{"compound": "bare W(110)", "system": "surface W atom (bonded to 10 W, and to O of the adsorbate; 0.1 Å above the adsorbate-free surface's top heavy atom) beside intact adsorbed RuCpEt(CO)2, coverage 0.88 per nm²", "method": "r2SCAN ΔSCF on r2SCAN+rVV10 geometries", "remark": "its lab check passed, but had no case like this", "core-level W 4f7/2 binding energy (from the Fermi level, calibrated to one measured line) [eV]": 31.41, "core-level W 4f7/2 binding-energy shift (relative to the substrate's own line) [eV]": 0.02, "initial-state part of the W 4f7/2 shift (relative to the substrate's own line) [eV]": 0.21, "final-state (screening) part of the W 4f7/2 shift (relative to the substrate's own line) [eV]": -0.19}